First-principles data

| crystal | space group | system | method | remark | result | observed |
|---|---|---|---|---|---|---|
| In3AlSb4 | R3m | - | r2SCAN | - | unit cell dimension a 4.567 Å; c 44.79 Å; ρ 5.287 g/cc; average nearest-neighbor distance 2.771 Å | - |
| Ag$_4$SSe$_3$Sn$_2$Te$_2$ | No. 1 | - | PBEsol | - | unit cell dimension a 7.149 Å; cell length b 7.319 Å; c 7.344 Å; ρ 5.889 g/cc; average nearest-neighbor distance 2.543 Å | - |
| tetragonal double perovskite GaO$_6$SbSr$_2$ | - | - | r2SCAN | - | unit cell dimension a 5.535 Å; c 7.961 Å; ρ 6.300 g/cc; average nearest-neighbor distance 2.103 Å; Sr–neighbour distance averaged over the 12 closest atoms 2.788 Å | a = 7.88 Å (tetragonal), density = 6.22 g/cm³ (tetragonal) |
| SnSi3 | Imm2 | -0.8% uniaxial strain along [001] | HSE06 | - | unit cell dimension a 4.036 Å; cell length b 13.27 Å; c 6.928 Å; ρ 3.634 g/cc; average nearest-neighbor distance 2.413 Å; minimum distance from Si to its nearest neighbors 2.371 Å | - |
| IrTi$_3$ | No. 225 | - | r2SCAN | doubtful: the cells may be in different spin or electronic states, so their differences needn't come from the stated change | unit cell dimension a 6.263 Å; ρ 9.078 g/cc; average nearest-neighbor distance 2.712 Å | - |
| wurtzite CdSe | No. 186 | - | r2SCAN | - | unit cell dimension a 4.343 Å; c 7.084 Å; ρ 5.492 g/cc; average nearest-neighbor distance 2.657 Å; minimum distance from Cd to its nearest neighbors 2.657 Å; maximum distance from Cd to its first-shell neighbors 2.663 Å | a = 4.3, c = 7.01 Å (wurtzite, 300 K), density = 5.66 g/cm³ |
| O$_4$PtTi | No. 109 | - | r2SCAN | - | unit cell dimension a 6.497 Å; c 6.086 Å; ρ 7.936 g/cc; average nearest-neighbor distance 1.947 Å | - |
| Cu$_2$Ge$_4$TaTi | No. 99 | - | r2SCAN | - | unit cell dimension a 3.662 Å; c 8.904 Å; ρ 8.988 g/cc; average nearest-neighbor distance 2.552 Å | - |